Computed values

With PBEsol+DMFT, we obtain for AlPtRhMg (#216) a maximum dynamically screened moment of a d shell in the paramagnetic state of 0.082 μB, a largest unscreened (instantaneous) d-shell local moment of 1.062 μB and a quasiparticle mass enhancement 1/Z of 1.077.

Calculations on ZrNbCN (#160) with PBEsol+DMFT yield a maximum dynamically screened moment of a d shell in the paramagnetic state of 0.077 μB, a largest unscreened (instantaneous) d-shell local moment of 1.641 μB and a quasiparticle mass enhancement 1/Z of 1.058.

Calculations on PtTi$_2$HfS$_8$ (#12) with PBEsol+DMFT yield a maximum dynamically screened moment of a d shell in the paramagnetic state of 0.000 μB and a largest unscreened (instantaneous) d-shell local moment of 1.429 μB.

Calculations on Ni$_4$AlCa (#216) with PBEsol+DMFT yield a maximum dynamically screened moment of a d shell in the paramagnetic state of 0.121 μB, a largest unscreened (instantaneous) d-shell local moment of 0.988 μB and a quasiparticle mass enhancement 1/Z of 1.610.